Computed values

| compound | space group | system | method | remark | mean electron effective mass [m_e] | lab value |
|---|---|---|---|---|---|---|
| orthorhombic SrPbAsI | Pmm2, #25 | - | revTPSS | doubtful: the gap is so narrow that the bands may be inverted | 0.77 | - |
| rhombohedral GaAl6As6Sb | R3m, #160 | -1.5% equibiaxial strain in (0001), other strain components zero | DFT-PBE | doubtful: the gap is so narrow that the bands may be inverted | 0.09 | - |
| triclinic Ag2MgHgAs2S6 | P1, #1 | uniaxial strain ∥ [100]: +0.75% | DFT-r2SCAN | - | 0.53 | - |
| In2Ga2SSe3 | P3m1 | -2% biaxial strain in the (0001) plane | DFT-PBEsol | - | 0.14 | - |
| Ga2SeS | - | 2D slab | PBE+SOC | - | 0.20 | - |
| tetragonal BaAl2HfO6 | P4/mmm, #123 | at a pressure of 2.5 GPa | revPBE | - | 0.54 | - |
| La2PbS4 | I-42d | -1.5% uniaxial strain along [110] | DFT-PBE | doubtful | 0.54 | - |
| orthorhombic Mg2Zn2STe3 | Pmm2, #25 | - | DFT-PBEsol | - | 0.15 | - |
| Sn2Ge2STe3 | Cm | - | DFT (LDA) | - | 0.35 | - |
| tetragonal MgAl2HfO6 | P4/mmm, #123 | - | DFT-r2SCAN | doubtful | 0.70 | - |
| orthorhombic SnSiO4 | Pmma, #51 | at a pressure of 4.5 GPa | DFT-r2SCAN | - | 0.58 | - |
| rhombohedral Cd3Zn2Se5 | R3m, #160 | biaxially strained by +1.5% in the (11-20) plane | DFT-PBEsol | - | 0.06 | - |
| monoclinic HgZn3Se4 | Cm, #8 | - | DFT-PBE | - | 0.05 | - |
| Nb2O5 | I4/mmm | - | DFT-PBE | doubtful | 0.39 | Nb2O5 (phase not stated): electron mass 3 m_e (density-of-states) |
| ScAl5N6 | R32 | - | DFT-PBE | doubtful | 0.71 | - |
| orthorhombic In5PS4Cl2 | Amm2, #38 | - | revPBE | doubtful | 0.40 | - |